At the CCSD(T)//ωB97X-D3(BJ) level, the gas-phase reaction of ZrCl4 with (CH3)3CNH2 to form Zr((CH3)3CNH)Cl3 by proton transfer and HCl elimination (remark: the same calculation in ωB97M-V missed its lab check on transition metals' reaction enthalpies) shows a ΔH_rxn at 298 K of 53.2 kJ mol⁻¹.
According to RPBE//rev-vdW-DF2, the reaction Ir(C2H4)2(Cp)* + H* → Ir(C2H4)2* + CpH* on Ir(211) precovered with 5.5 H per nm² (1.82 nm² cell) (remark: the clean surface was searched harder than the layer; an earlier saddle may be higher; the clean surface's cell may differ in width; the clean surface's value is doubtful) has a change in transition-state energy from the clean surface, with both energies relative to the gas of 1.43 eV.
According to HSE06 ΔSCF on r2SCAN geometries, a Ga atom (neighbours O at 1.81, 1.81, 1.86 and 1.88 Å; nearest metal Zn at 2.79 Å; 2.4 Å from the defect) at interstitial H (charge +1; as a hydroxyl; nearest metals Ga at 2.4 Å, In at 2.6 Å, Zn at 2.7 Å, Ga at 2.9 Å and Zn at 3.4 Å) in InGaZnO4 (amorphous, low density, 5.24 g/cm³) (remark: not checked against measurements; a learned potential made the glass; without the cell's charged background, about 0.2 eV higher per unit of positive charge) has a XPS chemical shift ΔE_b of the Ga 2p level relative to its mean in the defect-free film of 0.47 eV.
At the HSE06 level, a defect pair of substitutional selenium and the chlorine interstitial (Se_Si–Cl_i) in diamond cubic silicon [#227] (charge 0, spin 1/2, about Cs symmetry, nucleus: Si with 4 Si at 2.35 to 2.37 Å, 5.82 Å from the atom with the most spin, mean of 2 alike) (remark: probably depends on the cell's size; sensitive to the k-mesh) shows an atomic spin population (Voronoi partitioning) of 0.007 electrons, a s-orbital spin population in the atom's PAW sphere of 0.002 electrons and a N_p↑ − N_p↓ in the atom's PAW sphere of 0.001 electrons.
According to r2SCAN, a Ga atom (bonded to 5 O; to 4 O without the defect; 3.58 Å from the defect) at an O vacancy (charge +2; the missing O was bonded to 2 Ga and 1 Zn; nearest metals Ga at 1.9 Å, Ga at 2.2 Å, Zn at 2.5 Å, Ga at 3.4 Å and Ga at 3.5 Å) in amorphous Ga-Zn mixed oxide with a molar Ga-to-Zn ratio of 2:1 (remark: such values missed their lab check; a learned potential made the glass) has a quadrupole interaction constant C_Q of the ⁷¹Ga nucleus of -16.1 MHz and a quadrupole asymmetry parameter η of 0.75.
At the rev-vdW-DF2 level, the reaction MoH2Cp2* → MoH2(cyclo[CCHCHCHCH])(Cp)* + H* on Mo(321) precovered with 1.8 (Cp) per nm² (1.67 nm² cell) (remark: this method missed its lab check on clean surfaces' barriers; an adsorbate's ring lies on the surface, and has nearly left its metal; an adsorbed state may be short-lived; it may split as it lands) shows a transition-state energy relative to the adsorbed reactant of 0.56 eV.
At the transition-state theory on RPBE with PBEsol's prefactor level, a single Ag adatom at an A step (with a square microfacet) of Hf(0001) (remark: the same calculation in r2SCAN+rVV10 missed its lab check on barriers; the slab's magnetism may be an artefact) shows a downhill hop rate across the step edge, per path, 25 °C of 96000 s⁻¹, a downhill hop rate across the step edge, per path, 100 °C of 2.7e+06 s⁻¹, a downhill hop rate across the step edge, per path, 250 °C of 1.2e+08 s⁻¹ and a downhill hop rate across the step edge, per path, 400 °C of 9.6e+08 s⁻¹.
At the r2SCAN molecular dynamics level, the recoil ejection of O from the surface of initially bare Al(110), then modified (added O: 4.4 per nm²) (kick along the outward normal to the O atom, which has 2 O-Al bonds to the surface and is outermost, 0.90 nm² cell at 0 K, one trajectory after a recoil of 10.63 eV) shows a magnetisation integrated within the O's atomic spheres at t = 4.87 fs of 0.00 μB, a magnetisation integrated within the O's atomic spheres at t = 10.43 fs of 0.00 μB, a magnetisation integrated within the O's atomic spheres at t = 16.18 fs of 0.59 μB, a magnetisation integrated within the O's atomic spheres at t = 25.02 fs of 1.10 μB, a magnetisation integrated within the O's atomic spheres at t = 35.67 fs of 1.15 μB and a magnetisation integrated within the O's atomic spheres at t = 48.05 fs of 1.20 μB.